First-principles data

Within isotropic Eliashberg theory in PBEsol, ScHf2N3 (P-3m1) is found to have a superconducting temperature by isotropic Eliashberg theory of 2.1 K.